Computed values

formula & symmetry & case & theory & remark & result \\
\hline
C$_{5}$H$_{11}$NO$_{5}$ & Cc & at 4 gigapascals & HSE06+D3 & - & longest H–neighbour distance in the first coordination sphere 1.088 angstrom; relative volume variation -11.89 % \\
Ni$_{2}$CuSn & Fm$\bar{3}$m & (111) in-plane biaxial strain of -3%, no out-of-plane cell relaxation & DFT-PBEsol & - & density of states N(E) averaged over approximately E$_{F}$ ± 0.2 eV 0.496 states/eV per atom; mean Fermi velocity ⟨v$_{F}$⟩ 6.575 10⁵ m/s; energy relative to the unstrained structure 32.39 meV/atom; direction-averaged in-plane stress σ$_{ip}$ (positive for tension) -14.66 GPa \\
AuAlSe$_{2}$ & I$\bar{4}$2d & - & DFT (r2SCAN) & - & cell volume per atom 24.2 A^3/atom \\
Li2MgCdF6 & P4/mmm & - & r²SCAN+D3(BJ) & - & cell volume per atom 14.2 A^3/atom \\
Fe$_{6}$GaTl & P4/mmm & under biaxial strain of -0.75% in the (001) plane & DFT-PBEsol & - & a 3.715 angstrom; unit-cell edge length c 7.295 angstrom; ρ$_{calc}$ 10.05 g/cm3; mean nearest-neighbour (NN) spacing 2.548 angstrom; distance from thallium to the closest atom in its first coordination shell 2.627 angstrom; longest Tl–neighbour distance in the first coordination sphere 2.687 angstrom \\
Sr$_{2}$Ag$_{2}$MnO$_{2}$Se$_{2}$ & I4/mmm & - & MACE-MPA-0 (machine-learned potential) & - & cell volume per atom 19.5 A^3/atom \\
IrCo$_{11}$ & P$\bar{6}$2m & - & SevenNet-l3i5 (machine-learned potential) & - & compression modulus 163 GPa \\
HfNb3Mo2Ge4 & Amm2 & - & DFT-PBEsol & - & cell volume per atom 16.2 A^3/atom \\
AsSb$_{5}$ & Cm & (001) in-plane biaxial strain of -2.4%, no out-of-plane cell relaxation & MS-B86bl & - & density of states N(E) averaged over approximately E$_{F}$ ± 0.2 eV 0.151 states/eV per atom \\
MnPt$_{7}$ & Cmmm & - & PET-OMat-S (machine-learned potential) & - & ΔH$_{f}$ -0.19 eV atom⁻¹ \\
Nb$_{4}$WSe$_{10}$ & R3m & under biaxial strain of -3% in the (0001) plane & r²SCAN+rVV10 & - & (0001) out-of-plane strain 1.347 % \\
Rb2TlAuH6 & Fm-3m & - & DFT (LDA) & doubtful: it includes the strain energy of another functional's geometry & ΔH$_{f}$ -0.19 eV atom⁻¹ \\
ordered Ba$_{0.8}$Sr$_{0.2}$Te & R$\bar{3}$m & - & MVS & - & calculated band-gap energy 2.29 eV \\
Pb$_{6}$SSe$_{4}$Te & P3m1 & under biaxial strain of -2.4% in the (0001) plane & DFT-PBEsol & - & cell volume per atom 28.1 A^3/atom \\
La2AgPb & Fm-3m & - & DFT (r2SCAN) & - & second-order elastic constant C$_{44}$ 20.13 GPa; ν$_{VRH}$ 0.372; speed of sound (longitudinal, polycrystalline) 3.000 km s⁻¹; aggregate shear-wave velocity V$_{S}$ 1.353 km s⁻¹; Debye temperature Θ$_{D}$ from the average sound velocity 145.9 K \\
C$_{8}$H$_{4}$N$_{2}$S$_{2}$ & P2$_{1}$/c & - & rVV10 & - & orientationally averaged effective hole mass (harmonic average) 2.482 mₑ \\